crystal  functional  remark  result
R-3m KTbS2(10-14)/Fm-3m Mg2Sn(111) junction, lattice match 2  r2SCAN+rVV10  -  work of separation 0.703 J/m²; shortest distance across 2.51 Å; interface dipole -0.835 eV
Pnma YAlO3(001)/R-3 MnTiO3(10-14) junction, lattice match 2  r2SCAN+rVV10  -  work of separation 2.38 J/m²; shortest distance across 1.91 Å; interface dipole -0.404 eV
Pm-3m HoTl(100) on Fm-3m Cu(100), fit 4  r2SCAN+rVV10  -  work of separation 2.95 J/m²; shortest distance across 2.56 Å; contact potential -1.08 eV
P4mm BaTiO3(100)/P4_2/m PdS(001) junction  r2SCAN+rVV10  -  work of separation 1.03 J/m²; shortest distance across 2.06 Å; interface dipole -0.928 eV
R3m InSe(0001)/Fm-3m Cs2TeCl6(110) junction  r2SCAN+rVV10  -  work of separation 0.130 J/m²; shortest distance across 3.38 Å; interface dipole 0.0186 eV
R-3m KLuS2(0001)/I-42d CuAlSe2(101) junction, lattice match 2  r2SCAN+rVV10  -  work of separation 0.249 J/m²; shortest distance across 3.16 Å; interface dipole -2.56 eV
Pm-3m LaSn3(110)/P4mm BaTiO3(110) junction  r2SCAN+rVV10  this method failed a lab check: work of separation  work of separation 1.27 J/m²
R-3m Sr2NI(10-14)/Fm-3m Mg2Ge(111) junction  r2SCAN+rVV10  -  work of separation 0.853 J/m²; shortest distance across 2.03 Å; interface dipole -0.829 eV
P-4m2 InGaP2(100) [zincblende (110)]/Cmce BaSiN2(010) junction  r2SCAN+rVV10  -  work of separation 0.475 J/m²; shortest distance across 3.52 Å; interface dipole 2.57 eV
I4/mmm Bi2O2Se(101)/P-3m1 MgI2(0001) junction  r2SCAN+rVV10  -  work of separation 0.246 J/m²; shortest distance across 3.51 Å; interface dipole 0.133 eV
Pm-3m TbZn(110)/Pm-3m NdZn(110) junction  r2SCAN+rVV10  -  work of separation 2.32 J/m²; shortest distance across 3.08 Å; contact potential 0.154 eV
F-43m GaSb(111)A/P6_3/mmc MoS2(0001) junction  r2SCAN+rVV10  -  work of separation 0.195 J/m²; shortest distance across 3.14 Å; interface dipole -0.471 eV